DFT results

Ge3Bi3SbAs2Se12, sheet by r2SCAN+rVV10 (remark: doubtful: it includes the strain energy of another functional's geometry) -> alloy formation energy referenced to the corresponding GeBiSbSe4 and GeBiAsSe4 sheets -5.219 meV atom⁻¹